a-GaZnO (Ga:Zn = 1:2), O atom (neighbours Ga at 1.84 Å (which has 4 O), Zn at 1.88 Å (4 O), Zn at 1.90 Å (4 O)), defect-free, quenched sample 5, 1 eV broadening, energy scale calibrated to ZnO's measured peak; r2SCAN with a full core hole (remark: such values missed their lab check; a learned potential made the glass); O K-edge onset energy (σ = 0.25 Mb): 532.32 eV; O K-edge XAS centroid (528–548 eV): 538.61 eV; location of the 1st of 4 maxima in the O K-edge absorption cross-section: 534.4 eV; energy position of oxygen K-edge XANES peak 2 of 4: 537.0 eV; O K-edge photoabsorption peak location (no. 3 of 4): 539.9 eV; O K-edge XAS peak position (4th of 4 peaks): 546.4 eV